DFT results

Crystal & Functional & Minimum interfacial distance [Å] & Potential step due to the interface dipole [eV] \\
\hline
rhombohedral InGaZnO4(11-20) with an orthorhombic PtGe(101) overlayer & r²SCAN+rVV10 & 1.83 & 0.28 \\
anti-Ruddlesden–Popper Ca4Bi2O(001) with a hexagonal Pt2Si3(0001) overlayer & r²SCAN+rVV10 & 2.87 & 0.97 \\
orthorhombic YF3(010) with a CsCl-type ThTe(110) overlayer & r²SCAN+rVV10 & 2.25 & 0.18 \\
monoclinic HfZrO4(001) [ferroelectric hafnia (100)] with a hexagonal Zr(10-10) overlayer & r²SCAN+rVV10 & 2.06 & -0.35 \\
rhombohedral NiTiO3(0001) with a body-centered tetragonal In(101) overlayer & r²SCAN+rVV10 & 2.25 & -0.20 \\
tetragonal InGaP2(001) [zincblende (100)] with a tetragonal TiAl(110) overlayer & r²SCAN+rVV10 & 2.58 & -0.09 \\
cubic ZnSe2(100) with a tetragonal ZrAl3(001) overlayer & r²SCAN+rVV10 & 2.44 & -0.60 \\
cubic BaSe(100) with a D022 NbGa3(101) overlayer & r²SCAN+rVV10 & 2.47 & 1.45 \\